DFT results

| compound | symmetry | theory | average net Bader charge per C atom [e] | average net Bader charge per H atom [e] | average net Bader charge per O atom [e] | average net Bader charge per N atom [e] | average net Bader charge per S atom [e] | average net Bader charge per Cl atom [e] |
|---|---|---|---|---|---|---|---|---|
| C<sub>19</sub>H<sub>12</sub>ClN<sub>5</sub>O<sub>2</sub>S | P-1, triclinic | r2SCAN+rVV10 | 0.34 | 0.09 | -1.12 | -1.10 | 0.33 | -0.24 |